DFT results

Crystal	Space group	System	Method	Remark	Result
B4 zinc oxide	-	point defect $\mathrm{Fe_{i}}$, defect conc. 1E20/cm3, q = +3, 5 unpaired e⁻, excl. free-carrier scattering	HSE06 (partly with r²SCAN force constants) + T-matrix and Boltzmann transport	the same calculation in r2SCAN missed its lab check on dopants that give free carriers; the defect's scattering is probably a little low; leaves out scattering by the defect's spin or reorientation	mean phonon-defect scattering rate (1.5 THz) 80 ns⁻¹; mean phonon-defect scattering rate (2 THz) 130 ns⁻¹; mean phonon-defect scattering rate (3 THz) 120 ns⁻¹; mean phonon-defect scattering rate (4 THz) 150 ns⁻¹
cubic boron arsenide	-	point defect $\mathrm{Si_{i}}$, neutral, defect concentration 1 × 10²⁰ cm⁻³	r²SCAN + T-matrix and Boltzmann transport	this method missed its lab check; its structure depends on the supercell's size	mean phonon-defect scattering rate (1.5 THz) 10 ns⁻¹; mean phonon-defect scattering rate (2 THz) 100 ns⁻¹; mean phonon-defect scattering rate (3 THz) 100 ns⁻¹; mean phonon-defect scattering rate (4 THz) 120 ns⁻¹; mean phonon-defect scattering rate (6 THz) 83 ns⁻¹; mean phonon-defect scattering rate (8 THz) 72 ns⁻¹
monoclinic HfO2	P21/c	Cr on Hf's site, charge -1, 3 unpaired electrons, no free-carrier scattering, 1e20 defects/cm³	PBEsol (partly with r²SCAN force constants) + T-matrix and Boltzmann transport	the same calculation in r2SCAN missed its lab check on dopants that give free carriers; the defect's scattering is probably a little low; leaves out scattering by the defect's spin or reorientation; the host's anharmonic force constants fit less well than usual	mean phonon-defect scattering rate (1.5 THz) 1.6 ns⁻¹; mean phonon-defect scattering rate (2 THz) 5.1 ns⁻¹; mean phonon-defect scattering rate (3 THz) 30 ns⁻¹; mean phonon-defect scattering rate (4 THz) 57 ns⁻¹; mean phonon-defect scattering rate (6 THz) 63 ns⁻¹; mean phonon-defect scattering rate (8 THz) 110 ns⁻¹
4H-SiC	P63mc	Fe on C's site, 4H polytype, quasi-cubic (k) C site, charge +1, 1 unpaired electron, Fe relaxed off the site, like an interstitial beside a vacancy, no free-carrier scattering, 1e20 defects/cm³	PBEsol (partly with r²SCAN force constants) + T-matrix and Boltzmann transport	the same calculation in r2SCAN missed its lab check on dopants that give free carriers; the defect's scattering is probably a little low; leaves out scattering by the defect's spin or reorientation; from a small supercell, whose images affect the defect strongly	mean phonon-defect scattering rate (2 THz) 2.2 ns⁻¹; mean phonon-defect scattering rate (3 THz) 230 ns⁻¹; mean phonon-defect scattering rate (4 THz) 230 ns⁻¹; mean phonon-defect scattering rate (6 THz) 140 ns⁻¹; mean phonon-defect scattering rate (8 THz) 160 ns⁻¹; mean phonon-defect scattering rate (12 THz) 150 ns⁻¹
indium gallium zinc oxide	R3m	substitutional vanadium impurity at the indium site, modeled as ordered, q = +2 defects at 1E20/cm³, no phonon scattering by electrons or holes	HSE06 (partly with r²SCAN force constants) + T-matrix and Boltzmann transport	the same calculation in r2SCAN missed its lab check on dopants that give free carriers; the defect's scattering is probably a little low; the change in the bonds probably reaches beyond the atoms calculated; the real, disordered material conducts heat much less well	mean phonon-defect scattering rate (1 THz) 1.3 ns⁻¹; mean phonon-defect scattering rate (1.5 THz) 7.8 ns⁻¹
hexagonal gallium nitride	-	point defect $\mathrm{Fe_{i}}$, defect conc. 1E20/cm3, q = +3, 5 unpaired e⁻, excl. free-carrier scattering	r²SCAN + T-matrix and Boltzmann transport	this method missed its lab check on dopants that give free carriers; the defect's scattering is probably a little low; leaves out scattering by the defect's spin or reorientation	mean phonon-defect scattering rate (1 THz) 0.094 ns⁻¹; mean phonon-defect scattering rate (1.5 THz) 0.60 ns⁻¹; mean phonon-defect scattering rate (2 THz) 2.7 ns⁻¹; mean phonon-defect scattering rate (3 THz) 110 ns⁻¹; mean phonon-defect scattering rate (4 THz) 130 ns⁻¹; mean phonon-defect scattering rate (6 THz) 130 ns⁻¹
ZnTe	F-43m	In on Zn's site, charge +1, no free-carrier scattering, 1e20 defects/cm³	PBEsol (partly with r²SCAN force constants) + T-matrix and Boltzmann transport	the same calculation in r2SCAN missed its lab check on dopants that give free carriers; the defect's scattering is probably a little low; the change in the bonds probably reaches beyond the atoms calculated	mean phonon-defect scattering rate (0.5 THz) 0.034 ns⁻¹; mean phonon-defect scattering rate (1 THz) 1.4 ns⁻¹; mean phonon-defect scattering rate (1.5 THz) 26 ns⁻¹; mean phonon-defect scattering rate (2 THz) 12 ns⁻¹
monoclinic zirconium dioxide	-	point defect $\mathrm{C_{O}}$, 3-fold O site, q = -2, 1e20 cm⁻³ defects, no phonon-carrier scattering	HSE06 (partly with r²SCAN force constants) + T-matrix and Boltzmann transport	the same calculation in r2SCAN missed its lab check on dopants that give free carriers; the defect's scattering is probably a little low; the host's anharmonic force constants fit less well than usual	mean phonon-defect scattering rate (1.5 THz) 3.7 ns⁻¹; mean phonon-defect scattering rate (2 THz) 14 ns⁻¹; mean phonon-defect scattering rate (3 THz) 87 ns⁻¹; mean phonon-defect scattering rate (4 THz) 87 ns⁻¹; mean phonon-defect scattering rate (6 THz) 63 ns⁻¹; mean phonon-defect scattering rate (8 THz) 84 ns⁻¹
bixbyite indium(III) oxide	-	point defect $\mathrm{Co_{In}}$, S$_6$-symmetric In site, q = +1, 1 unpaired electron(s), no free-carrier scattering, 1×10²⁰ cm⁻³	PBEsol (partly with r²SCAN force constants) + T-matrix and Boltzmann transport	the same calculation in r2SCAN missed its lab check on dopants that give free carriers; the defect's scattering is probably a little low; leaves out scattering by the defect's spin or reorientation; the change in the bonds probably reaches beyond the atoms calculated; sensitive to a small gap between the defect's levels	mean phonon-defect scattering rate (0.5 THz) 0.011 ns⁻¹; mean phonon-defect scattering rate (1 THz) 0.17 ns⁻¹; mean phonon-defect scattering rate (1.5 THz) 0.91 ns⁻¹; mean phonon-defect scattering rate (2 THz) 3.4 ns⁻¹; mean phonon-defect scattering rate (3 THz) 33 ns⁻¹; mean phonon-defect scattering rate (4 THz) 62 ns⁻¹
diamond (carbon)	-	point defect $\mathrm{W_{C}}$, charge state -1, 1 unpaired electron, free-carrier scattering neglected, defect concentration 1 × 10²⁰ cm⁻³	PBEsol (partly with r²SCAN force constants) + T-matrix and Boltzmann transport	the same calculation in r2SCAN missed its lab check on dopants that give free carriers; leaves out scattering by the defect's spin or reorientation; rough, as its electronic state depends on the k-points; rough, as its distortion may be an artifact of one k-point; the force constants are rough; sensitive to a small gap between the defect's levels	mean phonon-defect scattering rate (4 THz) 1000 ns⁻¹; mean phonon-defect scattering rate (6 THz) 100 ns⁻¹; mean phonon-defect scattering rate (8 THz) 56 ns⁻¹; mean phonon-defect scattering rate (12 THz) 120 ns⁻¹; mean phonon-defect scattering rate (16 THz) 200 ns⁻¹; mean phonon-defect scattering rate (24 THz) 130 ns⁻¹
monoclinic gallium(III) oxide	-	point defect $\mathrm{Si_{O}}$, threefold-coordinated O site with two tetrahedral Ga neighbors, neutral charge state, Si relaxed off-center, defect concentration 1×10²⁰ cm⁻³	r²SCAN + T-matrix and Boltzmann transport	this method missed its lab check; the longest shear waves are probably too slow	mean phonon-defect scattering rate (1 THz) 0.46 ns⁻¹
c-boron nitride	-	point defect $\mathrm{Zn_{i}}$, neutral, defect concentration 1 × 10²⁰ cm⁻³	r²SCAN + T-matrix and Boltzmann transport	this method missed its lab check	mean phonon-defect scattering rate (3 THz) 3.7 ns⁻¹; mean phonon-defect scattering rate (4 THz) 20 ns⁻¹; mean phonon-defect scattering rate (6 THz) 690 ns⁻¹; mean phonon-defect scattering rate (8 THz) 370 ns⁻¹; mean phonon-defect scattering rate (12 THz) 210 ns⁻¹; mean phonon-defect scattering rate (16 THz) 220 ns⁻¹
β-silicon nitride	P6$_3$/m	point defect $\mathrm{Au_{i}}$, N$_{defect}$ = 1e20 cm^-3, charge state +1, free-carrier scattering omitted	HSE06 (partly with r²SCAN force constants) + T-matrix and Boltzmann transport	the same calculation in r2SCAN missed its lab check on dopants that give free carriers; the defect's scattering is probably a little low; this method makes the pure crystal's conductivity far too high	mean phonon-defect scattering rate (2 THz) 15 ns⁻¹; mean phonon-defect scattering rate (3 THz) 410 ns⁻¹; mean phonon-defect scattering rate (4 THz) 37 ns⁻¹; mean phonon-defect scattering rate (6 THz) 36 ns⁻¹; mean phonon-defect scattering rate (8 THz) 23 ns⁻¹; mean phonon-defect scattering rate (12 THz) 31 ns⁻¹
alpha-aluminum oxide	-	point defect $\mathrm{Fe_{i}}$, defect conc. 1E20/cm3, q = +1, 3 unpaired e⁻, excl. free-carrier scattering	r²SCAN + T-matrix and Boltzmann transport	this method missed its lab check on dopants that give free carriers; the defect's scattering is probably a little low; leaves out scattering by the defect's spin or reorientation	mean phonon-defect scattering rate (2 THz) 2.5 ns⁻¹; mean phonon-defect scattering rate (3 THz) 17 ns⁻¹; mean phonon-defect scattering rate (4 THz) 130 ns⁻¹; mean phonon-defect scattering rate (6 THz) 190 ns⁻¹; mean phonon-defect scattering rate (8 THz) 150 ns⁻¹; mean phonon-defect scattering rate (12 THz) 150 ns⁻¹